Sn2S3Se [Fmm2, orthorhombic], at 12 GPa by HSEsol -> calculated band gap 0.00 eV
As4Se2S3 [C2/c, monoclinic] by HSEsol (remark: doubtful) -> extinction coefficient k at 589 nm 0.350